Calculated properties

| formula | space group | method | effective mass of electrons [m₀] |
|---|---|---|---|
| Ba-Sr-Au-Bi compound BaSrAuBi | No. 216 | DFT-PBEsol | 0.11 |